Simulation summary

Within SCAN, Bi<sub>2</sub>CN<sub>2</sub>O<sub>2</sub> in No. 164 is found to have an electron effective mass of 0.66 m_e.
Within rev-vdW-DF2, WSbBi in No. 139 (+0.8% uniaxial deformation along [001]) is found to have a volume of 26 Å³/atom.
Within mTASK, C<sub>2</sub>H<sub>6</sub>Zn in No. 14 (2 GPa) is found to have a theoretical band gap of 6.3 eV.
Within DFT (PBEsol), Ag<sub>2</sub>Cd<sub>2</sub>InGa in No. 6 (+3.6% (001) biaxial strain, out-of-plane dimension fixed) is found to have a density of states within about 0.2 eV of the Fermi level of 0.321 states/eV per atom, an energy relative to the unstrained cell of 19.99 meV/atom and a mean in-plane stress, positive in tension of 4.112 GPa.
C14H20CuF12N2O2 in P2/c was studied in DFT-LDA, where its largest spin moment on one atom equals 0.504 μB.
Ta4Rh in I4/m (-3% biaxial strain in the (001) plane) was studied in DFT (PBEsol), where its density of states within about 0.2 eV of the Fermi level equals 0.683 states/eV per atom, its energy relative to the unstrained cell equals 30.66 meV/atom and its mean in-plane stress, positive in tension equals -9.835 GPa.
Nb2SnS6 in C2/m was studied in HSE12s+SOC, where its theoretical band gap equals 0.0 eV.
Within TASK, CoPd<sub>5</sub> in No. 155 (-2% (0001) biaxial strain) is found to have a density of states within about 0.2 eV of the Fermi level of 0.949 states/eV per atom, a spin polarisation near the Fermi level of -71.28 % and a largest spin moment on one atom of 2.379 μB.